{"compound": "Cu3TeO3F3", "space_group": "R3", "method": "DFT-r2SCAN", "N(E) within ~0.2 eV of E_F [states/eV per atom]": 0.474, "electron spin polarization in an energy window around E_F [%]": -99.76, "largest on-site spin moment [Bohr magnetons]": 0.645}
{"compound": "rock-salt CdTe", "space_group": "Fm-3m", "method": "WC", "N(E) within ~0.2 eV of E_F [states/eV per atom]": 0.493, "mean Fermi velocity ⟨v_F⟩ [10⁵ m/s]": 5.625}
{"compound": "Ca2Au2Ga3Al", "space_group": "Cm", "system": "+3.6% uniaxial strain along [100]", "method": "MS-B86bl", "N(E) within ~0.2 eV of E_F [states/eV per atom]": 0.285}
{"compound": "BiCd4Ag4", "space_group": "I4/mmm", "method": "DFT-r2SCAN", "N(E) within ~0.2 eV of E_F [states/eV per atom]": 0.276}